First-principles data

[transition-state theory on optB88-vdW//r2SCAN+rVV10] Si0.5Ge0.5(100) with OH on each dimer's Si and H on its Ge, on alternate sides of the row, reaction O-H* + Hf(NMe2)4 → O-Hf(NMe2)3* + HNMe2 (Hf(NMe2)4 = tetrakis(dimethylamido)hafnium), 1.22 nm² cell, gas at 10 Pa (remark: r2SCAN+rVV10 missed its lab check on sticking probabilities; an upper limit; no saddle was found; one random arrangement of the alloy): log10 of the reaction probability at 250 °C = 0.0
[transition-state theory on optB88-vdW//r2SCAN+rVV10] 0.25 ML O(hcp)/Ru(0001) in the (2×2) phase, reaction Hf(OtBu)4 → C16H35HfO4* + H* (by C-H scission, on the surface's metal atoms; Hf(OtBu)4 = tetrakis(tert-butoxo)hafnium), 1.76 nm² cell, gas at 10 Pa (remark: r2SCAN+rVV10 missed its lab check on sticking probabilities; with estimated vibrations): log10 of the reaction probability at 250 °C = 0.0
[transition-state theory on optB88-vdW//r2SCAN+rVV10] hydroxylated rutile SnO2(110) carrying 4.7 terminal OH per nm² and 4.7 bridging OH per nm², reaction O-H* + Hf(NMe2)4 → O-Hf(NMe2)3* + HNMe2 (Hf(NMe2)4 = tetrakis(dimethylamido)hafnium), 1.29 nm² cell, gas at 10 Pa (remark: r2SCAN+rVV10 missed its lab check on sticking probabilities; a lower, reacted state exists; an upper limit; no saddle was found; sensitive to the slab's thickness): log10 of the reaction probability at 250 °C = 0.0
[transition-state theory on rev-vdW-DF2//r2SCAN+rVV10] bare amorphous Al2O3, reaction Hf(OtBu)4 → Hf(OtBu)3* + OtBu* (Hf(OtBu)4 = tetrakis(tert-butoxo)hafnium), 1.11 nm² cell, gas at 10 Pa (remark: this method missed its lab check on sticking probabilities; an upper limit; no saddle was found; one patch of a glass that a learned potential made): log10 of the reaction probability at 250 °C = 0.0
[transition-state theory on rev-vdW-DF2//r2SCAN+rVV10] bare C54-TiSi2(001), reaction MoO2Cl2 → MoO2Cl* + Cl* at a full inhibitor layer of bis(dimethylamino)dimethylsilane (bound by SiMe2(NMe2)2 → SiC4H12N* + C2H6N*; 1.3 per nm²), less one molecule per cell,, 1.57 nm² cell, gas at 10 Pa (remark: not checked against measurements; an upper limit; its electronic state is in doubt; the slab has a lower form; with estimated vibrations): log10 of the reaction probability at 400 °C = 0.0
[transition-state theory on r2SCAN+rVV10] bare (111) face of platinum, reaction [C4H9O3P]H* + Hf(NMe2)4 → [C4H9O3P]Hf(NMe2)3* + HNMe2 (Hf(NMe2)4 = tetrakis(dimethylamido)hafnium) at a full inhibitor layer of butylphosphonic acid (bound by BuPO3H2 → PC4H10O3* + ½ H2; 4.8 per nm²), 1.67 nm² cell, gas at 10 Pa (remark: not checked against measurements; an upper limit; with estimated vibrations): log10 of the reaction probability at 250 °C = 0.0
[transition-state theory on rev-vdW-DF2//r2SCAN+rVV10] a-InGaZnO4 with a surface OH coverage of 6.9 per nm², reaction O-H* + Hf(OtBu)4 → O-Hf(OtBu)3* + tBuOH (Hf(OtBu)4 = tetrakis(tert-butoxo)hafnium), 2.33 nm² cell, gas at 10 Pa (remark: this method missed its lab check on sticking probabilities; one patch of a glass that a learned potential made; the slab has a lower form): log10 of the reaction probability at 250 °C = 0.0
[transition-state theory on optB88-vdW//r2SCAN+rVV10] bare TiN(100), reaction Ru(tmm)(CO)3 → Ru(tmm)(CO)2* + CO* (Ru(tmm)(CO)3 = tricarbonyl(trimethylenemethane)ruthenium) at a full inhibitor layer of phenylphosphonic acid (bound by PhPO3H2 → PC6H6O3* + ½ H2; 4.5 per nm²), 1.78 nm² cell, gas at 10 Pa (remark: not checked against measurements; from a constrained structure, not a true saddle; with estimated vibrations): log10 of the reaction probability at 250 °C = -44.8
[transition-state theory on optB88-vdW//r2SCAN+rVV10] bare (100) face of copper, reaction Ru(EtCp)2 → C14H17Ru* + H* (by C-H scission; Ru(EtCp)2 = bis(ethylcyclopentadienyl)ruthenium) at a full inhibitor layer of butanethiol (bound by BuSH → C4H9S* + ½ H2; 5.9 per nm²), less one molecule per cell,, 1.01 nm² cell, gas at 10 Pa (remark: not checked against measurements; a higher saddle may lie on the way; the reference layer relaxed to a lower form; with estimated vibrations): log10 of the reaction probability at 250 °C = -17.7
[transition-state theory on optB88-vdW//r2SCAN+rVV10] bare (110) face of tungsten, reaction MoCl5 → MoCl4* + Cl* at a full inhibitor layer of (3-aminopropyl)triethoxysilane (bound by APTES → SiC7H18NO2* + C2H5O*; 1.3 per nm²), 1.48 nm² cell, gas at 10 Pa (remark: not checked against measurements; from a constrained structure, not a true saddle; the reference layer relaxed to a lower form; with estimated vibrations): log10 of the reaction probability at 400 °C = 0.0
[transition-state theory on optB88-vdW//r2SCAN+rVV10] aminated monoclinic HfO2(001), with 3.8 bridging NH2 and 3.8 bridging OH per nm², reaction O-H* + HfCl4 → O-HfCl3* + HCl at a full inhibitor layer of butanethiol (bound by BuSH + NH2* → C4H9S* + NH3; 3.8 per nm²), less one molecule per cell,, 1.06 nm² cell, gas at 10 Pa (remark: not checked against measurements; no saddle was found; the products lie above the transition state; the slab has a lower form; with estimated vibrations): log10 of the reaction probability at 250 °C = 0.0
[transition-state theory on rev-vdW-DF2//r2SCAN+rVV10] amorphous RuO2 film on Ru(0001) bearing 3.8 OH/nm² (model of the native oxide on Ru), reaction O-H* + MoO2Br2 → O-MoO2Br* + HBr, 1.57 nm² cell, gas at 10 Pa (remark: this method missed its lab check on sticking probabilities; its electronic state is in doubt; one patch of a glass that a learned potential made): log10 of the reaction probability at 250 °C = 0.0
[transition-state theory on ωB97M-V//r2SCAN+rVV10] amorphous SiO2 with 4.1 OH per nm², reaction O-H* + Ni(dmap)2 → O-Ni(dmap)* + Hdmap (Ni(dmap)2 = bis(1-dimethylamino-2-propoxo)nickel) at a full inhibitor layer of (dimethylamino)trimethylsilane (bound by SiMe3(NMe2) + H* → SiC3H9* + C2H7N; 2.8 per nm²), less one molecule per cell,, 1.45 nm² cell, gas at 10 Pa (remark: not checked against measurements; no saddle was found; one patch of a glass that a learned potential made; the products lie above the transition state; the slab has a lower form; with estimated vibrations): log10 of the reaction probability at 250 °C = -4.3
[transition-state theory on optB88-vdW//r2SCAN+rVV10] amorphous MoO3 with 4.1 OH per nm² (a model of molybdenum's native oxide), carrying the product of O-H* + MoCl5 → O-MoCl4* + HCl (with that O pulled off the surface), reaction MoOCl4* + H2 → MoHOCl3* + HCl, 1.46 nm² cell, gas at 10 Pa (remark: not checked against measurements; an approximate top, which may be no true saddle; one patch of a glass that a learned potential made; the precursor's own reaction is doubtful; with estimated vibrations): log10 of the reaction probability at 250 °C = -15.3
[transition-state theory on optB88-vdW//r2SCAN+rVV10] bare (0001) face of cobalt, reaction C4H7O* + H2 → butanal + H* at a full inhibitor layer of butanal (bound by butanal → C4H7O* + ½ H2; 6.1 per nm²), 1.47 nm² cell, gas at 10 Pa (remark: r2SCAN+rVV10 missed its lab check on layers' densities and losses; a higher saddle may lie on the way; an upper limit; the reference surface relaxed to a lower form; the surface rearranged as it relaxed): log10 of the reaction probability at 250 °C = -4.9
[transition-state theory on r2SCAN+rVV10] bare Mo(110), reaction MoCl5 → MoCl4* + Cl* at a full inhibitor layer of pinacolborane (bound by HBpin → BC6H12O2* + ½ H2; 2.6 per nm²), less one molecule per cell,, 1.54 nm² cell, gas at 10 Pa (remark: not checked against measurements; an upper limit; with estimated vibrations): log10 of the reaction probability at 400 °C = 0.0